* cubic perovskite MoBaO3 (Pm-3m), (111) surface, top layer half a plane of Mo, then BaO3: r²SCAN γ_surf 1.6 J m-2
* W2As3 (C2/m), (100) surface, ending in As over As, As and W: r²SCAN vacuum work function 5.2 eV
* nickel niobate (NiNb2O6) (P42/mnm), (110) surface, top layer 2 O, then O, from the bulk band edges: r2SCAN+U EA 5.0 eV
* titanium rhodium iridium arsenide (Ti2RhIrAs2) (Pm), Ti vacancy (VTi), lattice site 1a (0 0 0), growth environment most favourable for its incorporation: r2SCAN with HSE06 band edges defect formation energy at mid-gap 1.63 eV
* sodium magnesium arsenide (NaMgAs) (P4/nmm), (001) surface, top layer Na, then As: r²SCAN change in distance of the outermost Na atoms from the slab midplane on relaxation -0.13 Å
* pyrite copper ditelluride, (210) surface, top layer 0.5 Te (out of 2 Te), then Cu, 2 Te and Cu: r²SCAN vacuum work function 5.1 eV
* rutile nickel(II) fluoride (P42/mnm), (100) surface, top layer F, then Ni: r2SCAN+U change in distance of the outermost F atoms from the slab midplane on relaxation 0.03 Å
* Cu2Zn0.125Mg0.875SiS4 (Pmn21), random-alloy phase: HSE computed band-gap energy (incl. SOC) 2.97 eV, computed bowing constant of the band gap 0.37 eV
* Ga3Cu3SiSe8 (P-4), N atom occupying a Se lattice site (NSe), Wyck. 4h, x/a = 0.25, y/b = 0.25, z/c = 0.39: r2SCAN with HSE06 band edges (remark: further charges may be stable) number of unpaired spins in charge state 0 1, number of unpaired spins in charge state -1 0.00
* WMoS4 (P-3m1), W vacancy, in the growth that favours it most: r2SCAN+rVV10 with HSE06 band edges defect formation energy of the 0 charge state for E_F at the valence band edge 4.08 eV, defect formation energy of the -1 charge state for E_F at the valence band edge 4.47 eV, defect formation energy of the -2 charge state for E_F at the valence band edge 5.17 eV
* InSbSe2 (R-3m), (10-14) surface, ending in InSbSe2 over InSbSe2: r2SCAN+rVV10 change in distance of the outermost Se atoms from the slab midplane on relaxation -0.14 Å, change in distance of the outermost Sb atoms from the slab midplane on relaxation -0.18 Å, change in distance of the outermost In atoms from the slab midplane on relaxation 0.06 Å
* PdSe2O5 (C2/c), (110) surface, top layer SeO, then 2 O, from the bulk band edges: HSE EA 3.4 eV